Computed values

r2SCAN gives Sr2NbO4 in Cmce a calculated Eg of 0.00 eV. HSE06 gives As4 Be1 Si2 Zn1 in Pc, No. 7 a calculated Eg of 1.66 eV.